Relaxed structures from a DFT study of these cases:
- tetrakis(dimethylamido)hafnium adsorbed on a full inhibitor layer of (dimethylamino)trimethylsilane (bound by SiMe3(NMe2) + H* → SiC3H9* + C2H7N; 2.3 per nm²) on hydroxylated rutile SnO2(110), with 4.7 terminal OH and 4.7 bridging OH per nm²
- the reaction O-[C3H9Si]* + Hf(NMe2)4 → O-Hf(NMe2)3* + [C3H9Si]NMe2 (Hf(NMe2)4 = tetrakis(dimethylamido)hafnium) at a full inhibitor layer of (dimethylamino)trimethylsilane (bound by SiMe3(NMe2) + H* → SiC3H9* + C2H7N; 2.3 per nm²) on hydroxylated rutile SnO2(110), with 4.7 terminal OH and 4.7 bridging OH per nm²
- the reaction O-H* + Hf(NMe2)4 → O-Hf(NMe2)3* + HNMe2 (Hf(NMe2)4 = tetrakis(dimethylamido)hafnium) at a full inhibitor layer of (dimethylamino)trimethylsilane (bound by SiMe3(NMe2) + H* → SiC3H9* + C2H7N; 2.3 per nm²) on hydroxylated rutile SnO2(110), with 4.7 terminal OH and 4.7 bridging OH per nm²
- tetrakis(dimethylamido)hafnium adsorbed on a full inhibitor layer of (dimethylamino)trimethylsilane (bound by SiMe3(NMe2) + H* → SiC3H9* + C2H7N; 2.3 per nm²), less one molecule per cell, on hydroxylated rutile SnO2(110), with 4.7 terminal OH and 4.7 bridging OH per nm²
- the reaction O-H* + Hf(NMe2)4 → O-Hf(NMe2)3* + HNMe2 (Hf(NMe2)4 = tetrakis(dimethylamido)hafnium) at a full inhibitor layer of (dimethylamino)trimethylsilane (bound by SiMe3(NMe2) + H* → SiC3H9* + C2H7N; 2.3 per nm²), less one molecule per cell, on hydroxylated rutile SnO2(110), with 4.7 terminal OH and 4.7 bridging OH per nm²
- the reaction O-[C3H9Si]* + Hf(NMe2)4 → O-Hf(NMe2)3* + [C3H9Si]NMe2 (Hf(NMe2)4 = tetrakis(dimethylamido)hafnium) at a full inhibitor layer of (dimethylamino)trimethylsilane (bound by SiMe3(NMe2) + H* → SiC3H9* + C2H7N; 2.3 per nm²), less one molecule per cell, on hydroxylated rutile SnO2(110), with 4.7 terminal OH and 4.7 bridging OH per nm²

They can include metastable forms and reference structures, such as a clean host or a free molecule. Learned potentials proposed many of the starting structures, and made any amorphous part.

A slab (C17H72HfN4O108Si3Sn48), relaxed in r2SCAN+rVV10 with the first 90 atoms held:
253
Lattice="11.7086 0 0 4.0184 10.9974 0 0 0 37.5" pbc="T T F"
H 0.828 0.143 6.003
H 3.453 1.976 6.006
H 6.062 3.806 6
H 8.692 5.643 6.003
H 11.317 7.475 6.007
H 13.927 9.304 6.001
O 2.922 1.295 6.444
O 5.537 3.125 6.444
O 8.164 4.962 6.444
O 10.786 6.794 6.445
O 13.402 8.622 6.445
O 4.319 10.459 6.444
H 6.565 1.755 6.693
H 9.187 3.588 6.692
H 11.807 5.422 6.694
H 2.718 7.256 6.695
H 5.341 9.089 6.694
H 7.963 10.921 6.693
O 7.095 1.01 7.107
O 9.716 2.843 7.107
O 12.337 4.676 7.109
O 3.249 6.51 7.108
O 5.871 8.343 7.108
O 8.492 10.176 7.108
O 9.669 0.12 8.24
O 12.29 1.953 8.241
O 3.202 3.786 8.242
O 5.824 5.619 8.24
O 8.445 7.452 8.241
O 11.066 9.284 8.242
Sn 2.659 1.777 8.392
Sn 5.279 3.61 8.392
Sn 7.901 5.443 8.391
Sn 10.522 7.275 8.392
Sn 13.143 9.109 8.392
Sn 4.056 10.942 8.392
Sn 8.5 1.793 8.465
Sn 11.122 3.626 8.466
Sn 2.034 5.459 8.466
Sn 4.655 7.292 8.465
Sn 7.277 9.125 8.466
Sn 9.898 10.958 8.466
O 4.719 1.633 8.638
O 7.339 3.466 8.635
O 9.961 5.299 8.638
O 12.582 7.132 8.639
O 3.494 8.965 8.635
O 6.116 10.798 8.637
O 7.262 0.776 9.745
O 9.883 2.609 9.745
O 12.504 4.442 9.746
O 3.417 6.274 9.745
O 6.038 8.107 9.745
O 8.659 9.94 9.746
O 11.658 0.071 10.449
O 2.571 1.904 10.45
O 5.192 3.738 10.449
O 7.813 5.571 10.449
O 10.434 7.403 10.45
O 13.055 9.236 10.45
Sn 1.314 0.911 11.747
O 5.114 1.058 11.712
Sn 3.936 2.744 11.747
O 7.735 2.891 11.712
Sn 6.556 4.577 11.747
O 10.356 4.724 11.713
Sn 9.178 6.41 11.747
O 12.977 6.557 11.713
Sn 11.799 8.243 11.747
O 3.89 8.39 11.713
Sn 14.42 10.076 11.748
O 6.511 10.223 11.714
Sn 7.173 0.905 11.802
Sn 9.794 2.737 11.802
Sn 12.415 4.57 11.802
Sn 3.328 6.403 11.802
Sn 5.949 8.236 11.802
Sn 8.57 10.069 11.803
O 9.226 0.759 11.857
O 11.847 2.592 11.857
O 2.76 4.425 11.858
O 5.381 6.258 11.858
O 8.002 8.091 11.858
O 10.623 9.924 11.857
O 2.657 1.782 13.054
O 5.278 3.615 13.054
O 7.899 5.448 13.054
O 10.52 7.281 13.055
O 13.141 9.114 13.055
O 4.054 10.947 13.054
O 9.744 2.811 13.849
O 3.278 6.476 13.85
O 8.521 10.142 13.85
O 7.121 0.976 13.851
O 12.364 4.642 13.852
O 5.897 8.308 13.852
O 9.642 0.164 15.046
O 12.263 2 15.046
O 3.176 3.831 15.047
O 5.796 5.665 15.048
O 8.418 7.495 15.048
O 11.037 9.33 15.046
Sn 11.695 0.02 15.095
Sn 2.607 1.854 15.098
Sn 5.229 3.686 15.098
Sn 7.848 5.519 15.1
Sn 10.471 7.351 15.098
Sn 13.09 9.184 15.097
Sn 5.841 0.013 15.162
O 4.665 1.7 15.192
Sn 8.468 1.846 15.152
O 7.288 3.533 15.199
Sn 11.084 3.679 15.16
O 9.906 5.365 15.195
Sn 13.711 5.513 15.154
O 12.53 7.198 15.197
Sn 4.616 7.345 15.161
O 3.441 9.031 15.191
Sn 7.245 9.179 15.153
O 6.065 10.865 15.198
O 7.21 0.859 16.454
O 9.832 2.675 16.458
O 12.453 4.524 16.454
O 3.365 6.341 16.463
O 5.989 8.187 16.453
O 8.609 10.005 16.462
O 11.614 0.145 17.149
O 2.514 1.992 17.157
O 5.146 3.812 17.156
O 7.75 5.656 17.164
O 10.386 7.475 17.156
O 12.993 9.316 17.153
O 5.045 1.116 18.229
O 10.287 4.778 18.237
O 3.824 8.447 18.222
O 7.701 2.964 18.302
O 12.941 6.628 18.303
O 6.481 10.295 18.3
Sn 1.284 0.963 18.428
Sn 3.903 2.799 18.432
Sn 6.521 4.628 18.439
Sn 9.144 6.46 18.433
Sn 11.764 8.295 18.434
Sn 14.386 10.127 18.42
Sn 7.114 0.986 18.5
Sn 9.75 2.801 18.527
Sn 12.359 4.647 18.499
Sn 3.279 6.476 18.535
Sn 5.893 8.314 18.496
Sn 8.525 10.138 18.534
O 9.191 0.799 18.663
O 11.827 2.632 18.659
O 2.729 4.473 18.682
O 5.354 6.301 18.678
O 7.97 8.134 18.681
O 10.598 9.967 18.671
O 2.68 1.759 19.8
O 5.313 3.57 19.789
O 7.925 5.415 19.808
O 10.556 7.234 19.789
O 13.166 9.089 19.789
O 4.098 10.897 19.773
H 3.207 1.029 20.223
H 5.849 2.794 20.173
H 8.441 4.687 20.24
H 11.088 6.46 20.171
H 13.698 8.356 20.207
H 4.634 10.121 20.156
O 6.731 1.451 20.429
O 11.985 5.097 20.43
O 5.517 8.783 20.422
O 9.572 3.244 20.483
O 3.075 7 20.48
O 8.34 10.637 20.486
H 6.088 0.799 20.754
H 11.351 4.437 20.755
H 4.875 8.136 20.756
H 8.622 0.319 21.463
H 7.482 7.75 21.49
H 10.385 0.232 21.628
H 2.309 4.13 21.622
H 4.057 4.275 21.869
H 9.205 7.773 21.908
C 9.478 0.691 22.022
Si 9.604 2.548 21.991
Si 8.25 10.053 22.036
Si 2.959 6.48 22.051
C 8.226 8.195 22.148
H 12.075 2.536 22.19
C 3.08 4.63 22.209
H 12.205 6.775 22.253
H 5.828 10.531 22.296
H 7.244 3.081 22.444
H 10.69 10.247 22.54
H 5.35 6.928 22.683
H 13.066 8.259 22.697
H 2.786 0.923 22.801
C 11.254 2.959 22.779
C 13.084 7.166 22.766
C 6.74 10.828 22.818
C 8.191 3.316 22.936
H 11.448 4.028 22.898
H 5.835 0.729 23.027
H 8.281 4.403 23.011
C 4.363 7.261 23.016
H 4.344 8.354 22.968
C 9.766 10.638 22.976
H 9.368 0.372 23.063
H 7.98 7.913 23.176
H 2.958 4.334 23.256
H 11.308 2.507 23.774
H 10.505 5.814 23.826
H 12.998 6.905 23.824
H 6.641 10.521 23.863
H 8.146 2.915 23.954
H 9.713 10.265 24.004
H 5.638 4.847 24.138
H 4.263 6.985 24.069
H 8.942 6.327 24.469
C 9.974 6.105 24.743
H 5.864 3.362 25.065
H 10.443 7.037 25.099
C 5.699 4.437 25.156
H 6.496 7.015 25.154
H 8.705 0.598 25.269
H 11.988 4.408 25.347
H 10.111 1.611 25.634
H 4.716 4.593 25.629
N 10.014 5.065 25.745
N 6.761 5.057 25.917
C 9.207 1.173 26.061
C 6.542 6.474 26.111
C 11.363 4.765 26.178
H 6.537 1.122 26.37
N 8.348 2.204 26.588
H 11.859 5.649 26.609
H 5.602 6.676 26.647
Hf 8.436 4.224 26.709
H 7.353 6.918 26.7
H 9.511 0.456 26.838
H 11.361 3.984 26.948
C 7.114 1.667 27.132
H 6.467 2.472 27.508
H 7.297 0.979 27.97
H 9.353 6.704 28.152
N 8.647 4.795 28.673
C 9.09 6.122 29.04
H 8.038 2.989 29.552
H 8.316 6.678 29.592
H 9.983 6.087 29.684
C 8.349 3.996 29.839
H 7.543 4.438 30.444
H 9.226 3.896 30.497

A slab (C17H72HfN4O108Si3Sn48), relaxed in r2SCAN+rVV10 with the first 90 atoms held:
253
Lattice="11.7086 0 0 4.0184 10.9974 0 0 0 37.5" pbc="T T F"
H 0.828 0.143 6.003
H 3.453 1.976 6.006
H 6.062 3.806 6
H 8.692 5.643 6.003
H 11.317 7.475 6.007
H 13.927 9.304 6.001
O 2.922 1.295 6.444
O 5.537 3.125 6.444
O 8.164 4.962 6.444
O 10.786 6.794 6.445
O 13.402 8.622 6.445
O 4.319 10.459 6.444
H 6.565 1.755 6.693
H 9.187 3.588 6.692
H 11.807 5.422 6.694
H 2.718 7.256 6.695
H 5.341 9.089 6.694
H 7.963 10.921 6.693
O 7.095 1.01 7.107
O 9.716 2.843 7.107
O 12.337 4.676 7.109
O 3.249 6.51 7.108
O 5.871 8.343 7.108
O 8.492 10.176 7.108
O 9.669 0.12 8.24
O 12.29 1.953 8.241
O 3.202 3.786 8.242
O 5.824 5.619 8.24
O 8.445 7.452 8.241
O 11.066 9.284 8.242
Sn 2.659 1.777 8.392
Sn 5.279 3.61 8.392
Sn 7.901 5.443 8.391
Sn 10.522 7.275 8.392
Sn 13.143 9.109 8.392
Sn 4.056 10.942 8.392
Sn 8.5 1.793 8.465
Sn 11.122 3.626 8.466
Sn 2.034 5.459 8.466
Sn 4.655 7.292 8.465
Sn 7.277 9.125 8.466
Sn 9.898 10.958 8.466
O 4.719 1.633 8.638
O 7.339 3.466 8.635
O 9.961 5.299 8.638
O 12.582 7.132 8.639
O 3.494 8.965 8.635
O 6.116 10.798 8.637
O 7.262 0.776 9.745
O 9.883 2.609 9.745
O 12.504 4.442 9.746
O 3.417 6.274 9.745
O 6.038 8.107 9.745
O 8.659 9.94 9.746
O 11.658 0.071 10.449
O 2.571 1.904 10.45
O 5.192 3.738 10.449
O 7.813 5.571 10.449
O 10.434 7.403 10.45
O 13.055 9.236 10.45
Sn 1.314 0.911 11.747
O 5.114 1.058 11.712
Sn 3.936 2.744 11.747
O 7.735 2.891 11.712
Sn 6.556 4.577 11.747
O 10.356 4.724 11.713
Sn 9.178 6.41 11.747
O 12.977 6.557 11.713
Sn 11.799 8.243 11.747
O 3.89 8.39 11.713
Sn 14.42 10.076 11.748
O 6.511 10.223 11.714
Sn 7.173 0.905 11.802
Sn 9.794 2.737 11.802
Sn 12.415 4.57 11.802
Sn 3.328 6.403 11.802
Sn 5.949 8.236 11.802
Sn 8.57 10.069 11.803
O 9.226 0.759 11.857
O 11.847 2.592 11.857
O 2.76 4.425 11.858
O 5.381 6.258 11.858
O 8.002 8.091 11.858
O 10.623 9.924 11.857
O 2.657 1.782 13.054
O 5.278 3.615 13.054
O 7.899 5.448 13.054
O 10.52 7.281 13.055
O 13.141 9.114 13.055
O 4.054 10.947 13.054
O 9.743 2.81 13.849
O 3.278 6.477 13.848
O 7.121 0.976 13.852
O 12.363 4.641 13.851
O 5.898 8.308 13.851
O 8.521 10.143 13.85
O 9.641 0.164 15.048
O 12.262 2 15.046
O 3.175 3.83 15.045
O 5.796 5.666 15.046
O 8.418 7.496 15.047
O 11.038 9.331 15.048
Sn 11.695 0.02 15.097
Sn 2.606 1.853 15.098
Sn 5.229 3.686 15.096
Sn 7.849 5.52 15.099
Sn 10.471 7.352 15.097
Sn 13.09 9.185 15.099
Sn 5.841 0.013 15.163
O 4.664 1.699 15.192
Sn 8.468 1.847 15.154
O 7.288 3.533 15.198
Sn 11.082 3.678 15.16
O 9.907 5.365 15.192
Sn 13.711 5.513 15.151
O 12.53 7.199 15.198
Sn 4.617 7.345 15.16
O 3.44 9.031 15.193
Sn 7.245 9.179 15.154
O 6.064 10.865 15.198
O 7.21 0.858 16.457
O 9.831 2.674 16.461
O 12.452 4.524 16.451
O 3.365 6.341 16.458
O 5.987 8.19 16.453
O 8.607 10.007 16.463
O 11.611 0.145 17.154
O 2.51 1.987 17.157
O 5.147 3.809 17.152
O 7.753 5.655 17.158
O 10.388 7.478 17.155
O 12.992 9.322 17.16
O 5.045 1.114 18.231
O 10.287 4.781 18.226
O 3.821 8.447 18.226
O 7.703 2.964 18.306
O 12.943 6.63 18.302
O 6.476 10.295 18.305
Sn 1.28 0.963 18.434
Sn 3.901 2.797 18.427
Sn 6.523 4.629 18.433
Sn 9.144 6.463 18.429
Sn 11.764 8.295 18.437
Sn 14.386 10.128 18.429
Sn 7.115 0.985 18.502
Sn 9.749 2.806 18.532
Sn 12.357 4.65 18.494
Sn 3.283 6.471 18.527
Sn 5.89 8.315 18.498
Sn 8.523 10.138 18.536
O 9.193 0.803 18.678
O 11.823 2.635 18.667
O 2.726 4.468 18.667
O 5.358 6.3 18.662
O 7.969 8.135 18.677
O 10.598 9.967 18.675
O 2.68 1.757 19.798
O 5.315 3.571 19.781
O 7.924 5.421 19.8
O 10.556 7.234 19.786
O 13.167 9.085 19.802
O 4.09 10.901 19.785
H 3.206 1.028 20.223
H 5.848 2.796 20.168
H 8.449 4.692 20.226
H 11.091 6.457 20.166
H 13.691 8.357 20.227
H 4.623 10.124 20.167
O 6.732 1.45 20.431
O 11.978 5.11 20.421
O 5.505 8.77 20.426
O 9.569 3.297 20.484
O 3.11 6.951 20.479
O 8.331 10.634 20.487
H 11.341 4.455 20.749
H 4.862 8.116 20.746
H 6.091 0.799 20.759
H 2.272 4.032 21.414
H 8.652 0.425 21.505
H 7.469 7.742 21.481
H 10.4 0.381 21.808
H 3.997 4.056 21.818
H 9.207 7.774 21.828
Si 9.542 2.688 22.028
Si 3.03 6.322 22.014
Si 8.24 10.036 22.033
C 9.454 0.832 22.117
C 3.018 4.462 22.08
C 8.235 8.178 22.12
H 12.32 6.765 22.259
H 5.811 10.471 22.308
H 12.007 2.792 22.376
H 7.15 3.201 22.409
H 5.467 6.47 22.518
H 10.674 10.229 22.565
H 2.744 0.884 22.801
H 8.163 4.588 22.842
C 13.219 7.057 22.805
H 13.264 8.15 22.839
C 6.72 10.788 22.821
C 11.128 3.187 22.896
C 8.09 3.497 22.881
C 4.553 6.891 22.949
H 5.821 0.727 23.005
H 11.262 4.268 23.004
H 4.668 7.978 22.984
C 9.746 10.635 22.978
H 2.78 4.142 23.099
H 8.034 7.864 23.149
H 9.268 0.543 23.156
H 13.106 6.7 23.834
H 11.132 2.754 23.902
H 8.04 3.208 23.935
H 6.637 10.483 23.869
H 10.194 6.397 23.995
H 4.487 6.536 23.982
H 9.675 10.291 24.015
H 14.367 9.798 24.218
H 10.753 8.028 24.387
C 10.327 7.119 24.816
H 12.13 10.602 25.104
H 9.322 7.353 25.201
H 3.525 8.579 25.156
C 14.571 9.443 25.238
H 3.608 4.625 25.323
H 1.881 4.372 25.62
H 10.594 4.568 25.663
H 15.117 10.248 25.755
N 11.183 6.595 25.852
N 13.356 9.089 25.937
C 2.819 4.683 26.087
C 12.456 10.213 26.081
C 10.673 5.362 26.42
H 4.756 6.517 26.467
H 8.903 0.048 26.631
N 2.7 6.021 26.621
H 11.553 9.923 26.631
Hf 12.846 7.303 26.764
H 3.071 3.951 26.868
H 9.676 5.497 26.866
H 11.335 4.993 27.214
C 3.939 6.497 27.203
H 3.824 7.523 27.578
H 4.268 5.874 28.048
H 10.328 8.093 28.226
N 12.306 7.6 28.729
C 10.979 8.037 29.102
H 14.16 7.125 29.596
H 10.991 9.03 29.579
H 10.511 7.342 29.818
C 13.164 7.47 29.884
H 13.282 8.427 30.416
H 12.762 6.747 30.61

A slab (C17H72HfN4O108Si3Sn48), relaxed in r2SCAN+rVV10 with the first 90 atoms held:
253
Lattice="11.7086 0 0 4.0184 10.9974 0 0 0 37.5" pbc="T T F"
H 0.828 0.143 6.003
H 3.453 1.976 6.006
H 6.062 3.806 6
H 8.692 5.643 6.003
H 11.317 7.475 6.007
H 13.927 9.304 6.001
O 2.922 1.295 6.444
O 5.537 3.125 6.444
O 8.164 4.962 6.444
O 10.786 6.794 6.445
O 13.402 8.622 6.445
O 4.319 10.459 6.444
H 6.565 1.755 6.693
H 9.187 3.588 6.692
H 11.807 5.422 6.694
H 2.718 7.256 6.695
H 5.341 9.089 6.694
H 7.963 10.921 6.693
O 7.095 1.01 7.107
O 9.716 2.843 7.107
O 12.337 4.676 7.109
O 3.249 6.51 7.108
O 5.871 8.343 7.108
O 8.492 10.176 7.108
O 9.669 0.12 8.24
O 12.29 1.953 8.241
O 3.202 3.786 8.242
O 5.824 5.619 8.24
O 8.445 7.452 8.241
O 11.066 9.284 8.242
Sn 2.659 1.777 8.392
Sn 5.279 3.61 8.392
Sn 7.901 5.443 8.391
Sn 10.522 7.275 8.392
Sn 13.143 9.109 8.392
Sn 4.056 10.942 8.392
Sn 8.5 1.793 8.465
Sn 11.122 3.626 8.466
Sn 2.034 5.459 8.466
Sn 4.655 7.292 8.465
Sn 7.277 9.125 8.466
Sn 9.898 10.958 8.466
O 4.719 1.633 8.638
O 7.339 3.466 8.635
O 9.961 5.299 8.638
O 12.582 7.132 8.639
O 3.494 8.965 8.635
O 6.116 10.798 8.637
O 7.262 0.776 9.745
O 9.883 2.609 9.745
O 12.504 4.442 9.746
O 3.417 6.274 9.745
O 6.038 8.107 9.745
O 8.659 9.94 9.746
O 11.658 0.071 10.449
O 2.571 1.904 10.45
O 5.192 3.738 10.449
O 7.813 5.571 10.449
O 10.434 7.403 10.45
O 13.055 9.236 10.45
Sn 1.314 0.911 11.747
O 5.114 1.058 11.712
Sn 3.936 2.744 11.747
O 7.735 2.891 11.712
Sn 6.556 4.577 11.747
O 10.356 4.724 11.713
Sn 9.178 6.41 11.747
O 12.977 6.557 11.713
Sn 11.799 8.243 11.747
O 3.89 8.39 11.713
Sn 14.42 10.076 11.748
O 6.511 10.223 11.714
Sn 7.173 0.905 11.802
Sn 9.794 2.737 11.802
Sn 12.415 4.57 11.802
Sn 3.328 6.403 11.802
Sn 5.949 8.236 11.802
Sn 8.57 10.069 11.803
O 9.226 0.759 11.857
O 11.847 2.592 11.857
O 2.76 4.425 11.858
O 5.381 6.258 11.858
O 8.002 8.091 11.858
O 10.623 9.924 11.857
O 2.657 1.782 13.054
O 5.278 3.615 13.054
O 7.899 5.448 13.054
O 10.52 7.281 13.055
O 13.141 9.114 13.055
O 4.054 10.947 13.054
O 9.743 2.81 13.849
O 3.278 6.477 13.848
O 7.121 0.976 13.853
O 12.363 4.641 13.851
O 5.898 8.308 13.851
O 8.521 10.143 13.85
O 9.642 0.164 15.047
O 12.262 1.999 15.046
O 3.176 3.83 15.046
O 5.796 5.665 15.046
O 8.418 7.496 15.047
O 11.038 9.331 15.047
Sn 11.695 0.02 15.097
Sn 2.606 1.853 15.098
Sn 5.229 3.686 15.096
Sn 7.849 5.519 15.098
Sn 10.471 7.352 15.097
Sn 13.091 9.185 15.1
Sn 5.841 0.013 15.163
O 4.665 1.699 15.192
Sn 8.468 1.847 15.155
O 7.289 3.533 15.198
Sn 11.082 3.678 15.16
O 9.907 5.365 15.191
Sn 13.711 5.513 15.15
O 12.531 7.199 15.198
Sn 4.618 7.345 15.16
O 3.44 9.031 15.192
Sn 7.246 9.179 15.154
O 6.064 10.864 15.198
O 7.211 0.858 16.458
O 9.832 2.674 16.462
O 12.453 4.523 16.45
O 3.366 6.34 16.458
O 5.988 8.19 16.453
O 8.608 10.007 16.464
O 11.611 0.145 17.154
O 2.511 1.986 17.157
O 5.148 3.808 17.152
O 7.754 5.654 17.157
O 10.389 7.478 17.154
O 12.992 9.322 17.16
O 5.047 1.113 18.235
O 10.288 4.781 18.224
O 3.821 8.446 18.226
O 7.703 2.962 18.307
O 12.944 6.63 18.301
O 6.476 10.293 18.303
Sn 1.28 0.962 18.433
Sn 3.902 2.796 18.427
Sn 6.525 4.628 18.432
Sn 9.144 6.463 18.428
Sn 11.765 8.294 18.437
Sn 14.386 10.127 18.429
Sn 7.117 0.983 18.504
Sn 9.75 2.807 18.534
Sn 12.358 4.65 18.492
Sn 3.284 6.47 18.527
Sn 5.891 8.313 18.498
Sn 8.523 10.137 18.536
O 9.195 0.803 18.682
O 11.824 2.634 18.669
O 2.727 4.467 18.665
O 5.359 6.299 18.66
O 7.969 8.135 18.676
O 10.598 9.966 18.676
O 2.681 1.755 19.797
O 5.317 3.569 19.78
O 7.924 5.423 19.798
O 10.557 7.233 19.785
O 13.168 9.085 19.803
O 4.092 10.898 19.784
H 3.206 1.025 20.222
H 5.85 2.797 20.169
H 8.45 4.694 20.223
H 11.091 6.456 20.164
H 13.693 8.356 20.228
H 4.625 10.121 20.167
O 6.737 1.444 20.434
O 11.98 5.112 20.419
O 5.507 8.765 20.427
O 9.569 3.311 20.484
O 3.114 6.949 20.478
O 8.324 10.627 20.488
H 11.343 4.458 20.749
H 4.864 8.11 20.747
H 6.097 0.793 20.762
H 2.271 4.019 21.378
H 7.468 7.727 21.498
H 8.65 0.441 21.582
H 10.417 0.433 21.747
H 3.995 4.04 21.787
H 9.209 7.771 21.827
Si 9.534 2.72 22.034
C 3.015 4.443 22.05
Si 3.03 6.303 22.006
Si 8.232 10.029 22.033
C 9.49 0.864 22.131
C 8.238 8.171 22.127
H 12.324 6.817 22.218
H 5.801 10.445 22.317
H 11.993 2.87 22.435
H 7.128 3.19 22.393
H 5.461 6.428 22.549
H 10.665 10.233 22.553
H 2.724 0.87 22.797
H 8.113 4.598 22.824
C 13.218 7.03 22.807
C 6.71 10.774 22.824
C 11.096 3.265 22.921
C 8.059 3.506 22.869
H 13.302 8.113 22.935
H 5.808 0.725 23.009
H 11.21 4.349 23.003
C 4.544 6.86 22.959
H 4.667 7.946 22.988
C 9.737 10.633 22.976
H 2.774 4.113 23.064
H 9.397 0.574 23.182
H 8.05 7.861 23.159
H 13.067 6.588 23.797
H 11.081 2.861 23.939
H 8.009 3.223 23.924
H 6.636 10.473 23.873
H 4.45 6.517 23.995
H 9.675 10.281 24.01
H 10.195 6.41 24.092
H 14.678 9.744 24.11
H 10.903 8.008 24.339
H 12.232 10.309 24.69
C 10.422 7.173 24.852
H 3.479 4.376 25.245
C 14.806 9.556 25.186
H 9.457 7.526 25.251
H 3.881 8.803 25.297
H 1.719 4.39 25.455
H 15.166 10.493 25.638
C 12.514 10.08 25.728
H 10.475 4.687 25.844
N 13.582 9.104 25.804
N 11.269 6.646 25.896
C 2.669 4.567 25.965
H 8.766 0.029 26.221
H 11.607 9.706 26.226
H 4.837 6.122 26.405
N 2.727 5.916 26.477
C 10.662 5.507 26.554
Hf 13.022 7.362 26.655
H 2.773 3.82 26.768
H 9.699 5.765 27.022
C 3.998 6.208 27.111
H 11.313 5.114 27.342
H 4.009 7.23 27.51
H 4.203 5.529 27.953
H 12.744 9.771 28.619
N 12.818 7.675 28.678
H 12.93 5.624 29.12
C 12.672 8.952 29.338
C 12.76 6.581 29.621
H 11.704 9.039 29.855
H 11.787 6.526 30.132
H 13.455 9.108 30.097
H 13.53 6.681 30.403
